Ga4TeSeS2, sheet, +1.5% uniaxial strain along a shortest lattice vector, other dimensions held by MS2 → electron effective mass 0.24 m0
Mo2AuSe4 (Fd-3m) by DFT (r2SCAN) (remark: not the ground state) → ΔE_f -0.30 eV per atom
Li2HPS4 (P1) by hybrid DFT (HSE06) → calculated band gap 3.70 eV
Ga2InTe4 (Pm) by r2SCAN+D3(BJ) → ρ 6.088 g cm⁻³, average nearest-neighbor distance 2.726 angstrom, a-axis lattice constant 7.441 angstrom, unit-cell parameter b 4.077 angstrom, c-axis length 13.79 angstrom, cell angle beta (conventional cell) 94.61 degrees